Compound  Case  Method  Remark  Result
the gas-phase abstraction Al(C2H5)3 + Br → Al(CH3CH)(C2H5)2 + HBr  -  collision-limit rate theory on ωB97M-V//ωB97X-D3(BJ)  no saddle was found, and the real rate may be far lower; the pair may be trapped as a complex  decadic logarithm of an upper limit on the probability that a collision results in reaction at 100 °C in the high-pressure limit -2.1; decadic logarithm of an upper limit on the probability that a collision results in reaction at 200 °C in the high-pressure limit -1.3; decadic logarithm of an upper limit on the probability that a collision results in reaction at 300 °C in the high-pressure limit -0.8; decadic logarithm of an upper limit on the probability that a collision results in reaction at 400 °C in the high-pressure limit -0.5
the gas-phase protolysis Co(tmeda)Cl2 + HN(CH3)2 → Co(N(CH3)2)(tmeda)Cl + HCl  tmeda: tetramethylethylenediamine  collision-limit rate theory on ωB97M-V//ωB97X-D3(BJ)  this method missed its lab check on rates; no saddle was found, and the real rate may be far lower  decadic logarithm of an upper limit on the probability that a collision results in reaction at 100 °C in the high-pressure limit -19.9; decadic logarithm of an upper limit on the probability that a collision results in reaction at 200 °C in the high-pressure limit -16.0; decadic logarithm of an upper limit on the probability that a collision results in reaction at 300 °C in the high-pressure limit -13.4; decadic logarithm of an upper limit on the probability that a collision results in reaction at 400 °C in the high-pressure limit -11.6
the gas-phase ligand exchange AlH(CH3)Cl + BH3 → AlH2Cl + BH2CH3  -  collision-limit rate theory on ωB97M-V//ωB97X-D3(BJ)  not checked against measurements; no saddle was found, and the real rate may be far lower; the pair may be trapped as a complex  decadic logarithm of an upper limit on the probability that a collision results in reaction at 200 °C in the high-pressure limit -0.1; decadic logarithm of an upper limit on the probability that a collision results in reaction at 300 °C in the high-pressure limit -0.1; decadic logarithm of an upper limit on the probability that a collision results in reaction at 400 °C in the high-pressure limit -0.1
the gas-phase ligand exchange Zr(CH3)F3 + Al(CH3)3 → Zr(CH3)2F2 + Al(CH3)2F  -  collision-limit rate theory on ωB97M-V//ωB97X-D3(BJ)  not checked against measurements; no saddle was found, and the real rate may be far lower; the pair may be trapped as a complex  decadic logarithm of an upper limit on the probability that a collision results in reaction at 100 °C in the high-pressure limit -2.6; decadic logarithm of an upper limit on the probability that a collision results in reaction at 200 °C in the high-pressure limit -1.8; decadic logarithm of an upper limit on the probability that a collision results in reaction at 300 °C in the high-pressure limit -1.3; decadic logarithm of an upper limit on the probability that a collision results in reaction at 400 °C in the high-pressure limit -1.0